First-principles data

Q: What does r2SCAN with semicore states give for an O atom (bonded to 3 Ga at 1.84 to 1.88 Å) in a-Ga-Zn-O (cation ratio Ga:Zn = 5:1) (melt-quench model no. 6, without defects) (remark: such values missed their lab check; a learned potential made the glass)?
A: The ¹⁷O C_Q is 5.50 MHz.

Q: What does LC-ωPBE-D3(BJ)/SMD//B3LYP-D4 give for the aqueous Ga–P oxidation reaction between Br₂ and the Ga(OH)₂(H₂O)–PH₂ molecular cluster model of GaP (1 M etchant, +3 explicit H2O, multi-step oxidation) (remark: this method missed its lab check; rough, as its top isn't a saddle; the metal has fewer neighbors than in many solids, so may react far more easily than its film; the metal may hold too few waters; ωB97M-V's barriers on metals are below measured ones)?
A: The maximum Gibbs energy rise from the reactants or any minimum to a later transition state at 25 °C is 9.6 kJ/mol and the log10 of the reaction rate per bond in 1/s from the Eyring equation at 25 °C with 1 M etchant is 11.1.